Simulation summary

Task: estimate the TPSS result for the (010) facet of GaAl₄P₄As (Imm2, #44) (9.7 Å thick film).
Answer: VBM depth below vacuum 5.34 eV

Task: estimate the HISS+SOC result for the (11-20) facet of Pb₃CdS₂Se₂ (R-3m, #166) (6.2 Å thick film).
Answer: VBM depth below vacuum 5.46 eV

Task: estimate the r2SCAN+D3(BJ) result for a sheet of As4S3Te3 (Cm) (2 layers) (remark: doubtful).
Answer: VBM depth below vacuum 6.06 eV

Task: estimate the r2SCAN meta-GGA result for the (11-20) facet of Cd₃ZnS₄ (R3m, #160) (6.0 Å thick film).
Answer: VBM depth below vacuum 6.15 eV

Task: estimate the rVV10 result for an ultrathin sheet of MgVI₄ (P2/m, #10) (thickness 1 layer).
Answer: VBM depth below vacuum 4.84 eV

Task: estimate the HSE06 hybrid DFT result for the (100) facet of Na₂CdGeO₄ (I-4, #82) (12.8 Å thick film).
Answer: VBM depth below vacuum 6.94 eV

Task: estimate the HSE06 hybrid DFT result for the (11-20) facet of SrHOCl (P6₃mc, #186) (4.1 Å thick film).
Answer: VBM depth below vacuum 7.31 eV

Q: What does HSE06 hybrid DFT give for the (111) facet of carbon (Fd-3m, #227) (4.1 Å film with H-terminated surfaces)?
A: The VBM depth below vacuum is 4.67 eV.

Q: What does N12 give for the (010) facet of sodium cyanamide (C2/m, #12) (14.8 Å thick film)?
A: The VBM depth below vacuum is 4.10 eV.

Task: estimate the r2SCAN meta-GGA result for the (100) facet of MgZn₅O₆ (C2/m, #12) (6.4 Å thick film).
Answer: VBM depth below vacuum 5.16 eV

Task: estimate the r2SCAN+D3(BJ) result for the (001) facet of SrLa₂SnO₆ (P2₁/c, #14) (9.0 Å thick film).
Answer: VBM depth below vacuum 5.21 eV

Task: estimate the DFT (PBEsol) result for the (100) facet of Sr₃SeTe₂ (Immm, #71) (9.1 Å thick film).
Answer: VBM depth below vacuum 4.29 eV

Task: estimate the DFT-LDA result for the (11-20) facet of BaGaGeH (P3m1, #156) (6.5 Å thick film).
Answer: VBM depth below vacuum 3.60 eV

Task: estimate the optB88-vdW result for the (001) facet of lithia (P4₂/mnm, #136) (4.6 Å thick film).
Answer: VBM depth below vacuum 5.06 eV

Q: What does HSE06+D3 give for an ultrathin sheet of ScSb₃Se₄Te₂ (Pm, #6) (2-layer stack) (remark: doubtful)?
A: The VBM depth below vacuum is 4.06 eV.

Task: estimate the r2SCAN+rVV10 result for the (100) surface of Rb2MgCl2I2 (I4/mmm) (10.2 Å film).
Answer: VBM depth below vacuum 5.67 eV

Q: What does DFT (PBEsol) give for the (11-20) surface of SrRhO6At (P312) (5.4 Å film)?
A: The VBM depth below vacuum is 5.16 eV.

Task: estimate the DFT-LDA result for a sheet of Pd2SeS3 (Pc) (2 layers).
Answer: VBM depth below vacuum 5.15 eV

Q: What does r2SCAN meta-GGA give for an arsenic substitutional on selenium (site 1 of 5) in a sheet of Ga₈Te₃Se₅ (dopant: As, 10%) (remark: doubtful)?
A: The VBM depth below vacuum is 5.69 eV.

Q: What does r2SCAN meta-GGA give for the (100) facet of SrIn₂I₄ (C2/m, #12) (18.2 Å thick film)?
A: The VBM depth below vacuum is 5.81 eV.

Task: estimate the HSE06 hybrid DFT result for the (001) facet of copper(II) tantalate (P-1, #2) (5.9 Å thick film) (remark: not the ground state).
Answer: VBM depth below vacuum 6.52 eV

Q: What does HSE06 hybrid DFT give for the (010) facet of KSr₂RuO₅ (Immm, #71) (12.2 Å thick film) (remark: not the ground state)?
A: The VBM depth below vacuum is 5.32 eV.

Q: What does DFT-LDA give for a sheet of ScSCl (Pmmn) (2 layers)?
A: The VBM depth below vacuum is 6.87 eV.

Task: estimate the HSE06 hybrid DFT result for a thin film exposing the (100) face of Fr₂SnI₄ (thickness ≈ 9 Å, indices referred to the ordered cell, Br substituted for the outermost I).
Answer: VBM depth below vacuum 5.00 eV